First-principles data

We ran HSE06 on PbHgF3 (Cmce, No. 64) and found that its calculated VBM–CBM gap is 3.11 eV.
We ran r²SCAN on RbAg4Br5 (I-4) and found that its calculated VBM–CBM gap is 1.94 eV.